Computed values

Q: What does PET-OMAD-S (machine-learned potential) give for MgLaCuGa2 (space group I-4m2)?
A: The C11 is 73.97 GPa, the C12 is 75.11 GPa, the C13 is 55.72 GPa, the C33 is 100.8 GPa and the C44 is 42.44 GPa.

Task: estimate the DFT-LDA result for Y$_{5}$S$_{6}$ (space group C2/m, monoclinic).
Answer: average DOS within approximately ±0.4 eV of the Fermi level 0.351 states/eV per atom

Q: What does HSE12 give for a neutral Ni vacancy (site 4 of 4) in Ir3PtNi4Si8 (space group Pm) (32-atom cell)?
A: The average DOS within approximately ±0.4 eV of the Fermi level is 0.159 states/eV per atom.

Task: estimate the SevenNet-l3i5 (machine-learned potential) result for Sn$_{2}$Ni$_{3}$CuSb (space group Cm, monoclinic).
Answer: atomic volume 17.0 Å³/atom

Q: What does OFR2 give for Ga$_{2}$AgRhLa (space group P4/nmm, tetragonal)?
A: The average DOS within approximately ±0.2 eV of the Fermi level is 0.535 states/eV per atom.

Task: estimate the DFT-LDA result for RbInPo (space group Cmcm).
Answer: atomic volume 38.9 Å³/atom

Task: estimate the r2SCAN+rVV10 result for the CuCoLa$_{2}$O$_{6}$ (11$\bar{2}$0) surface (space group R$\bar{3}$, rhombohedral) (10.9 Å film) (remark: doubtful).
Answer: ionisation energy 5.56 eV

Task: estimate the r²SCAN result for indium-site ruthenium (site 3 of 3) in In$_{2}$Pt$_{3}$ (space group P6$_{3}$/mmc, hexagonal) (1 in 16).
Answer: length of lattice vector a 5.597 angstrom, length of lattice vector c 13.83 angstrom, average distance from the dopant site to its 9 nearest neighbors 2.794 angstrom and relative change in volume per atom -0.530 %

Q: What does mBEEF give for a neutral tin-on-bromine antisite defect in Sn$_{3}$La$_{5}$Br (space group P6$_{3}$/mcm, hexagonal) (36-atom cell, from the pure elements) (remark: doubtful: it includes the strain energy of another functional's geometry)?
A: The formation enthalpy is 2.57 eV.

Task: estimate the r²SCAN result for a neutral vacancy on the gold sublattice in AuKRbP (space group Amm2, orthorhombic) (32-atom cell).
Answer: mean outward NN displacement Δr around the defect 0.124 angstrom and largest displacement of a host atom 0.199 angstrom

Task: estimate the rMS-RPBEl result for tin-site vanadium in hexagonal SnTi$_{3}$ (1 in 6).
Answer: average DOS within approximately ±0.4 eV of the Fermi level 1.132 states/eV per atom

Task: estimate the evGW0@PBEsol result for titanium-site palladium in beta-TiAl$_{2}$O$_{5}$ (space group Cmcm, orthorhombic) (1 in 6).
Answer: theoretical largest spacing between adjacent energy levels near the Fermi level 3.760 eV and theoretical E$_{LUMO}$ − E$_{HOMO}$ 3.760 eV

Task: estimate the rVV10 result for Te substituting for Se in HfZr3S6Se2 (space group P2/m) (25% Te).
Answer: theoretical E$_{LUMO}$ − E$_{HOMO}$ 0.142 eV

Task: estimate the r2SCAN+SOC result for a neutral As vacancy (site 1 of 2) in TaNb5As2P4 (space group P1) (48-atom cell, from the pure elements) (remark: doubtful: it includes the strain energy of another functional's geometry).
Answer: formation enthalpy 4.00 eV

Q: What does TASK give for the (0001) surface of D019 Co3Pt (space group P63/mmc) (8.2 Å film)?
A: The magnetic moment per atom is 1.64 μB per atom.

Task: estimate the HSE result for a neutral gallium-on-aluminum antisite defect (site 2 of 2) in ordered Ga$_{0.5}$Al$_{0.5}$As$_{0.25}$Sb$_{0.75}$ (space group P3m1, trigonal) (32-atom cell, from the pure elements) (remark: doubtful: it includes the strain energy of another functional's geometry).
Answer: formation enthalpy 0.09 eV

Task: estimate the GGA-PBEsol result for Zn$_{4}$Zr$_{3}$Se (space group I4/mcm, tetragonal).
Answer: average DOS within approximately ±0.4 eV of the Fermi level 0.492 states/eV per atom

Q: What does r²SCAN give for indium-site ruthenium (site 1 of 5) in AlIn$_{5}$P$_{4}$Sb$_{2}$ (space group P1, triclinic) (1 in 20) (remark: doubtful)?
A: The substitutional energy is 1.16 eV.

Task: estimate the HSEsol result for a neutral vacancy on the selenium sublattice (next to 1 V and 2 W) in a sheet of VMoWSe$_{6}$ (27-atom cell) (remark: doubtful: the step to a band edge, which was taken from another method's bands, may not hold here).
Answer: theoretical largest spacing between adjacent energy levels near the Fermi level 0.968 eV and theoretical E$_{LUMO}$ − E$_{HOMO}$ 0.968 eV

Task: estimate the r²SCAN result for manganese-site ruthenium in Sn$_{2}$Mn (space group I4/mcm, tetragonal) (12.5% Ru).
Answer: average DOS within approximately ±0.4 eV of the Fermi level 0.453 states/eV per atom, near-E$_{F}$ spin polarization -14.23 %, net spin magnetic moment per cell 18.86 μB and largest atomic spin magnetic moment 3.174 μB

Q: What does r²SCAN give for the (110) surface of TiTa8 (space group I4/mmm) (13.9 Å film)?
A: The surface energy is 2.54 J m⁻².

Task: estimate the DFT-LDA result for a neutral vacancy on the indium sublattice (site 5 of 6) in ordered InP$_{0.5}$Sb$_{0.5}$ (space group Pm, monoclinic) (24-atom cell, from the pure elements) (remark: doubtful: it includes the strain energy of another functional's geometry).
Answer: formation enthalpy 3.07 eV

Q: What does r2SCAN+rVV10 give for PdScLiGe (space group F$\bar{4}$3m, cubic)?
A: The formation enthalpy is -0.82 eV/atom.

Task: estimate the HSE result for the ordered Mg$_{0.25}$Cd$_{0.75}$S$_{0.5}$Te$_{0.5}$ (010) surface (space group Cm, monoclinic) (4.3 Å film).
Answer: EA 3.14 eV

Q: What does HSE12s give for CuPdTe$_{4}$ (space group P2/m, monoclinic)?
A: The average DOS within approximately ±0.4 eV of the Fermi level is 0.418 states/eV per atom.

Q: What does r²SCAN give for a neutral vacancy on the arsenic sublattice (next to 4 Ga) in Ga$_{4}$BAs$_{5}$ (space group I$\bar{4}$, tetragonal) (40-atom cell)?
A: The mean outward NN displacement Δr around the defect is -0.317 angstrom and the largest displacement of a host atom is 0.339 angstrom.

Task: estimate the GGA-PBEsol result for the Co$_{5}$Si (110) surface (space group P4/mmm, tetragonal) (9.1 Å film).
Answer: mean nearest-neighbour distance 2.318 angstrom, z$_{max}$ − z$_{min}$ of the slab's atomic positions 7.825 angstrom and closest atom–atom distance 2.236 angstrom

Q: What does r²SCAN give for La3LuTe2SeS (space group Pm)?
A: The crystallographic density D$_{x}$ is 6.888 g/cm^3, the mean nearest-neighbour distance is 2.917 angstrom, the length of lattice vector a is 7.482 angstrom, the b is 4.270 angstrom, the length of lattice vector c is 7.637 angstrom and the angle between the a and c axes of the conventional cell is 108.8 °.

Q: What does DFT-LDA give for the LiNbO3-type TiMgO$_{3}$ (11$\bar{2}$0) surface (5.1 Å film)?
A: The ionisation energy is 6.97 eV.

Task: estimate the r²SCAN result for a neutral tin-on-germanium antisite defect in ordered Sn$_{0.5}$Ge$_{0.5}$Te (space group Fdd2, orthorhombic) (32-atom cell, from the pure elements).
Answer: formation enthalpy -0.46 eV

Q: What does HSE give for NiRhV$_{3}$Ta$_{3}$ (space group R3, rhombohedral)?
A: The average DOS within approximately ±0.4 eV of the Fermi level is 0.677 states/eV per atom, the shear modulus (VRH average) is 103.3 GPa, the E$_{Hill}$ is 268.7 GPa, the highest phonon frequency at q = 0 for the cell used in the calculation is 349.8 cm^-1, the polycrystalline Poisson's ratio ν (Hill average) is 0.301 and the polycrystalline longitudinal sound velocity is 5.481 km s⁻¹.

Task: estimate the HSE result for the Nb$_{3}$Ti$_{2}$N$_{5}$ (010) surface (space group C2/m, monoclinic) (6.5 Å film).
Answer: WF 2.50 eV